Computed values

DFT-PBEsol predicts that NiV4 (space group C2/m) has a V/N of 12 Å³ per atom.

MS-PBEl predicts that NbSc2Si2 (space group P4/mbm) has a V/N of 18 Å³ per atom.

DFT (LDA) predicts that Sn7Ge3PbSi (space group P3m1) (under 4.5 GPa) has a V/N of 27 Å³ per atom.

optPBE-vdW gives BSiPN4 (space group R3) ((10-10) biaxial strain, ε = +1.5%) a V/N of 12 Å³ per atom.